Computed values

- cubic molybdenum in No. 229, adsorbed atomic C on the (110) surface, surface: vicinal (5 4 1̄) (no reconstruction), step-edge direction: [11̄1], terrace width: 11.5 Å, coverage: 1 C per 8.1 Å of step: RPBE on rescaled PBEsol geometries (remark: not checked against measurements) step-edge binding energy Eb (most favourable terrace site to most favourable step site, positive for attraction to the step) -0.08 eV, ΔE_step per unit step length (C, terrace → step) 10 meV/Å, base-10 logarithm of the occupation of the most favourable step site relative to the most favourable terrace site (dilute Boltzmann approximation, 25 °C) -1.4, base-10 logarithm of the occupation of the most favourable step site relative to the most favourable terrace site (dilute Boltzmann approximation, 200 °C) -0.9, base-10 logarithm of the occupation of the most favourable step site relative to the most favourable terrace site (dilute Boltzmann approximation, 400 °C) -0.6